* Au1 Ca1 N1 Sr2 [No. 123]: r2SCAN+rVV10 theoretical band gap 0.0 eV
* C6H9ClN4O5 [No. 2]: HSE06 theoretical band gap 4.4 eV
* Au2 Sn1 Zn1 [No. 11]: HSE06 theoretical band gap 0.0 eV
* Cs2 Mg1 Se2 [No. 72]: HSE06 theoretical band gap 3.3 eV
* Hf1 O3 Sr1 [No. 148]: HSE06 theoretical band gap 6.2 eV [experimental value: Hf1 O3 Sr1 (cubic perovskite, Pm-3m): band gap 6.1 eV]
* Al5 Cu1 La1 Rh1 [No. 44]: r2SCAN theoretical band gap 0.0 eV
* Ca3 Hf2 P6 Sc1 [No. 12]: r2SCAN theoretical band gap 0.0 eV
* Hf1 Ta2 Te6 [No. 12]: HSE06 theoretical band gap 0.0 eV
* U2SiO8·2H2O [Fddd]: HSE06 theoretical band gap 4.1 eV
* Bi1 Li1 Na1 Rb1 [No. 160]: HSE06 theoretical band gap 0.2 eV
* Li3 Pb2 Se6 U1 [No. 12]: HSE06 theoretical band gap 1.6 eV
* KPbInCl6 [P-31c]: r2SCAN+rVV10 theoretical band gap 4.0 eV